According to r²SCAN-D4/SMD//B3LYP-D4, Si–O bond cleavage in Si(OH)<sub>2</sub>F-OSi(OH)<sub>3</sub> (a cluster model of SiO<sub>2</sub>) by HF<sub>2</sub>⁻ in aqueous solution (2 added explicit waters, c(etchant) = 1 mol/L, associative path instead of the lowest path located) (remark: this method missed its lab check) has a Gibbs free energy barrier at 25 °C (largest rise from the reactants or any preceding minimum) of 46.2 kJ/mol. According to rev-vdW-DF2, 3-layer H-MoTe<sub>2</sub> with AbA BaB AbA stacking (stacking order: bottom → top, anions: uppercase) (remark: not checked against measurements; sensitive to the choice of valence shells) has a binding energy per interface between layers of 24.01 meV/Å². At the r²SCAN on r²SCAN+rVV10 geometries level, an F atom (in F4W; bonded to W; F-W 1.93 Å; one of 2 alike) of the adsorbed product of the step WF5* → WF4* + F* (earlier: WF6 dissociates at its bond to F) on bare Ge(100), with buckled dimers (p(2×2)) (coverage 0.78 per nm²) (remark: the product may have lower forms; less sure, as electrons probably drifted into a level that the hole pulls down) shows a Bader charge on F in the core-hole state, including the charge of the hole of -0.02 e and a Bader electrons gained by the adsorbate upon core-hole creation (overestimates the charge transfer) of 0.47. According to PBEsol ΔSCF on r²SCAN geometries, a complex of Y incorporated on the Zr sublattice and Ti incorporated on the Hf sublattice in hafnium zirconium oxide HfZrO<sub>4</sub> in Pc, monoclinic (polar orthorhombic phase, Hf and Zr in alternate (001) planes, charge -1, atom: O with 1 Ti at 1.87 Å, 1 Zr at 2.14 Å and 1 Y at 2.18 Å, 1.9 Å from the defect) (remark: such values missed their lab check) has an O 1s binding energy shift with respect to the corresponding site in the pristine bulk of -0.28 eV and a ΔE<sub>B</sub>(O 1s) relative to the perfect-crystal O site average of -0.50 eV. According to RPBE ΔSCF on r²SCAN+rVV10 geometries, a surface Ir atom (bonded to H and 9 Ir; 0.1 Å above the adsorbate-free surface's top heavy atom) beside the adsorbed product of the step Et* → CH2=CH2* + H* (earlier: Et is adsorbed alone) on clean Ir(111) (adsorbate coverage of 0.98 per nm²) (remark: the product may have lower forms) has a binding energy of the Ir 4f7/2 photoemission line (zero at the Fermi level, calibrated using one measured line) of 60.56 eV and an E<sub>B</sub>(Ir 4f7/2) − E<sub>B</sub>(substrate Ir 4f7/2) of -0.25 eV. According to HSE, Mg on Al's site next to N on O's site in θ-Al2O3 in C2/m (charge +1, spin 1/2, on the O site with 3 Al at a mean 1.83 Å and the Al site with 6 O at a mean 1.93 Å, about C1 symmetry, nucleus: O with 3 Al at 1.78 to 2.02 Å and 1 Mg at 2.02 Å, 3.08 Å from the atom with the most spin) has an isotropic ¹⁷O HFCC of -2.81 MHz, a uniaxial hyperfine constant b of the oxygen-17 nucleus (A∥ = a + 2b) of -1.91 MHz, a quadrupolar coupling constant χ of oxygen-17 of 2.43 MHz, a quadrupole asymmetry parameter of 0.55, a spin density integrated over the atom's Voronoi cell of 0.010 electrons and a spin-up minus spin-down p occupation in the atom's PAW sphere of 0.008 electrons. At the r²SCAN molecular dynamics level, one impact of a neutral 50 eV Ar atom on (100)-oriented Si slab with a 2×1 reconstruction and every dimer atom singly terminated by Br (incident along the surface normal, aim point 0.1 Å from the topmost Si, trajectory 0.77 Å from Br (2.1 Å above the top) and 0.10 Å from a top Si, T = 0 K, depth measured down from the topmost host atom (negative above)) (remark: one trajectory, not a mean) shows a nearest-neighbor distance of the projectile at t = 24.8 fs of 1.73 Å, a nearest-neighbor distance of the projectile at t = 31.5 fs of 2.17 Å, a nearest-neighbor distance of the projectile at t = 56.5 fs of 2.63 Å, a nearest-neighbor distance of the projectile at t = 83.8 fs of 2.71 Å, a nearest-neighbor distance of the projectile at t = 118.8 fs of 2.78 Å and a nearest-neighbor distance of the projectile at t = 148.8 fs of 4.06 Å. At the r²SCAN+rVV10//rev-vdW-DF2 level, CH<sub>2</sub>CCCCH(a) → CH<sub>2</sub>CCC(a) + CH(a), CoSi<sub>2</sub>(110), Co/Si termination (remark: the same calculation in rev-vdW-DF2 missed its lab check; the surface itself rearranges) shows a barrier height from the adsorbed reactant to the transition state of 1.39 eV. According to DD-RSH-CAM, vanadium incorporated on the C sublattice in C1 N4 Si2 in Aea2, orthorhombic (remark: not converged with the cell's size; less sure for a partly filled d or f shell; the carriers may be the host's own; a charge may not be stable; this method missed its lab check) has a (2+/+) charge transition level above the VBM of 1.02 eV and a (2+/+) charge transition level below the CBM of 6.44 eV. According to r²SCAN+rVV10, one Cs atom on free-standing pristine monolayer 1T-PtS2 (remark: this method missed its lab check) has a binding strength at the deepest site, measured from the isolated atom (positive if bound) of 2.44 eV, a transition-state energy relative to the isolated atom, for passage through the sheet of 6.04 eV, a ΔE at the most stable site vs. bulk Cs of -1.66 eV and an energy of the penetration transition state referenced to bulk Cs of 6.82 eV. At the HSE06 on r²SCAN+rVV10 geometries level, zincblende ZnO with 4.17% of the anion sites occupied by Se (relaxed lattice, Zn<sub>48</sub>O<sub>46</sub>Se<sub>2</sub> simulation cell) (remark: not checked against measurements) shows a highest occupied level relative to that of the wurtzite phase, aligned at the anions of 0.01 eV and a LUMO level relative to the wurtzite phase's LUMO, aligned at the anions of -0.14 eV. At the rev-vdW-DF2 level, an ordered monolayer of the amine C8H19N (R-NH2 → RNH2*, R = octyl) on clean Cu(110) (coverage 3.72 molecules nm⁻², 1 per surface cell) (remark: this kind of calculation missed its lab check; such changes were mostly too negative; a thicker slab binds a little more weakly) shows a work function change upon coating of -2.09 eV. At the transition-state theory on RPBE with r²SCAN+rVV10's prefactor level, a single Co adatom on the Mo(211) surface (remark: the same calculation in r2SCAN+rVV10 missed its lab check on barriers; functionals disagree on its spin; the prefactor is assumed, and may be tenfold off) shows an exchange rate per path with a surface atom at 25 °C of 4.3e-11 s⁻¹, an exchange rate per path with a surface atom at 100 °C of 1.6e-06 s⁻¹, an exchange rate per path with a surface atom at 250 °C of 0.25 s⁻¹ and an exchange rate per path with a surface atom at 400 °C of 190 s⁻¹. According to r²SCAN, an In atom (with a share of the trapped electrons; neighbours O at 2.14, 2.16, 2.27 and 2.35 Å; nearest metal Zn at 2.67 Å; 1.74 Å from the defect) at an O vacancy (charge 0; the missing O was bonded to 2 In and 1 Zn; nearest metals Zn at 1.6 Å, In at 1.7 Å, In at 1.8 Å, In at 3.3 Å and Zn at 3.6 Å) in amorphous In-Zn oxide (In:Zn = 1:2) (remark: not checked against measurements; a learned potential made the glass; with the core hole its sign may differ) has an In 1s XPS binding energy shift (initial-state approximation) referenced to the mean of all In sites in the defect-free film of 0.54 eV and a ΔE<sub>B</sub>(In 1s, initial state) with respect to the same site in the defect-free cell of 0.61 eV. At the HSE06 on r²SCAN geometries level, an O atom (bonded to 2 In and 2 Zn at 1.97 to 2.28 Å) in amorphous In-Ga-Zn oxide (In:Ga:Zn = 2:1:3) (defect-free, quenched sample 6) (remark: such values missed their lab check; a learned potential made the glass) shows a ¹⁷O C_Q of 2.59 MHz. At the ωB97M-V//ωB97X-D3(BJ) level, the gas-phase dissociative ionization e⁻ + YH(NEtMe)2 → YH(NEtMe) + NEtMe⁺ (rearranged) + 2 e⁻ (remark: not checked against measurements) shows a 0 K thermochemical threshold energy of 8.90 eV.